Computed values

We ran r2SCAN-D4//ωB97X-D3(BJ) on the gas-phase dissociative ionization e⁻ + ZrEtCl3 → ZrEtCl2⁺ + Cl + 2 e⁻ (remark: not checked against measurements) and found that its Eth (thermochemical, 0 K) is 11.84 eV.
We ran a collision-limit estimate on CCSD(T)//PBE0-D3(BJ) on the gas-phase reaction Sn(Me-amd)2 → Sn(Me-amd) + Me-amd (Me-amd: N,N'-dimethylacetamidinato) (remark: not checked against measurements; the program warned about an electronic state) and found that its upper limit of log10 k∞ (k∞ in s⁻¹) at 200 °C is -15.6, its upper limit of log10 k∞ (k∞ in s⁻¹) at 300 °C is -9.3 and its upper limit of log10 k∞ (k∞ in s⁻¹) at 400 °C is -5.0.
When a Ga atom (bonded to 5 O; 2.86 Å from the defect) at interstitial H (charge +1; as a hydroxyl; nearest metals Zn at 2.2 Å, In at 2.6 Å, Ga at 2.7 Å, In at 2.8 Å and Ga at 2.9 Å) in amorphous InGaZnO₄ (a-InGaZnO₄) is calculated with r2SCAN (remark: such values missed their lab check; a learned potential made the glass), the gallium-71 quadrupolar coupling C_Q is -11.7 MHz and the asymmetry ηQ of the quadrupole coupling tensor is 0.72.
We ran r2SCAN on P solute at the (112̄2)[11̄00] symmetrical tilt grain boundary in hcp Ru (ground-state interstitial site, Γ = 1/0.95 atoms/nm²) (remark: this method missed its lab check) and found that its segregation energy from substitutional solution in bulk ruthenium (negative when the solute is bound) is -0.20 eV.